DFT results

1. Hf–N bond-breaking step in wet etching of surface-oxidized hafnium nitride by aqueous H2O2 (HfF3-NHHf(OH)3 cluster, no O–O scission), 3 additional explicit H₂O, etchant at 1 mol L⁻¹, path starting with binding of the new group at the metal center: PBE0-D3(BJ)/SMD//B3LYP-D4 (remark: this method missed its lab check; includes the metal's uptake of water; the metal may hold too few waters; forms with a further bridge, which can be much lower, were left out) Gibbs free energy of the reactant complex relative to the separated reactants at 25 °C -160.6 kJ/mol, relative Gibbs energy of TS1 (Hf-O formation, 25 °C, separated reactants taken as zero) -133.6 kJ/mol, Gibbs free energy of the first intermediate (bond intact, new non-water ligand on the metal) relative to the separated reactants at 25 °C -164.5 kJ/mol, TS2 free energy referenced to the free reactants (H-transfer step, T = 25 °C) -162.6 kJ/mol, relative free energy of the bond-intact second intermediate bearing a new non-aqua ligand on the metal (25 °C, sum of isolated reactants set to zero) -179.6 kJ/mol, Gibbs free energy change from the isolated reactants to transition state 3 (hafnium–nitrogen bond scission) at 25 °C -116.7 kJ/mol
2. Pd2Si (P-62m), Co on Pd's site, the lowest of the inequivalent sites: optB86b-vdW on r²SCAN geometries (remark: not checked against measurements) Co impurity formation energy, referenced to bulk Co and bulk Pd 0.68 eV